Calculated properties

According to r2SCAN+rVV10, an excess electron self-trapped as a small polaron in triclinic NaP<sub>15</sub> [P-1] (remark: no self-trapped carrier was found) has a stabilisation energy of the self-trapped state of 0.00 eV.
At the r²SCAN level, a self-trapped hole polaron in tetragonal Bi<sub>4</sub>F<sub>13</sub>K [I-4] shows a stabilisation energy of the self-trapped state of 1.06 eV, an energy level above the valence band maximum of 2.51 eV, a lattice deformation energy of 1.45 eV and a hopping barrier of 0.33 eV.
According to r2SCAN+rVV10, a self-trapped hole polaron in rhombohedral BiInSe<sub>3</sub> [R3m] (remark: no self-trapped carrier was found) has a stabilisation energy of the self-trapped state of 0.00 eV.
According to r²SCAN, a self-trapped electron in KSrCoH6 [F-43m] (remark: no self-trapped carrier was found) has a stabilisation energy of the self-trapped state of 0.00 eV.
At the r²SCAN level, a self-trapped hole polaron in orthorhombic AgNb<sub>3</sub>O<sub>8</sub> [Ibam] shows a stabilisation energy of the self-trapped state of 0.47 eV, an energy level above the valence band maximum of 1.07 eV, a lattice deformation energy of 0.60 eV and a hopping barrier of 0.17 eV.
According to r²SCAN, an excess electron self-trapped as a small polaron in orthorhombic calcium selenogallate (CaGa<sub>2</sub>Se<sub>4</sub>) [Fddd] (remark: no self-trapped carrier was found) has a stabilisation energy of the self-trapped state of 0.00 eV.
According to r²SCAN, a self-trapped electron in CdSbS2Cl [Pnma] (remark: no self-trapped carrier was found) has a stabilisation energy of the self-trapped state of 0.00 eV.
According to r²SCAN, a self-trapped hole polaron in monoclinic Cu<sub>2</sub>MgSe<sub>3</sub>SiTe [Cm] (remark: no self-trapped carrier was found) has a stabilisation energy of the self-trapped state of 0.00 eV.
According to r²SCAN, a self-trapped hole polaron in trigonal CaO<sub>6</sub>TeTi [P312] has a stabilisation energy of the self-trapped state of 0.71 eV, an energy level above the valence band maximum of 1.94 eV, a lattice deformation energy of 1.23 eV and a hopping barrier of 0.25 eV.
At the r²SCAN level, an excess electron self-trapped as a small polaron in rhombohedral La<sub>3</sub>O<sub>6</sub>Y [R-3] (remark: no self-trapped carrier was found) shows a stabilisation energy of the self-trapped state of 0.00 eV.
According to r²SCAN, an excess electron self-trapped as a small polaron in monoclinic In<sub>2</sub>O<sub>7</sub>Ti<sub>2</sub> [C2/m] has a stabilisation energy of the self-trapped state of 0.29 eV, an energy level below the conduction band minimum of 0.94 eV, a lattice deformation energy of 0.65 eV and a hopping barrier of 0.11 eV.
According to r2SCAN+rVV10, a self-trapped hole polaron in orthorhombic AsS<sub>3</sub>Sc [Pnma] (remark: no self-trapped carrier was found) has a stabilisation energy of the self-trapped state of 0.00 eV.